According to r2SCAN meta-GGA, an extra Ga atom in amorphous SiO2 of low density (charge 0, mean over cells' lowest sites) (remark: the glass is a bond-switching model) has a Bader charge of Ga of 0.12 e and a net spin moment of 1 μB.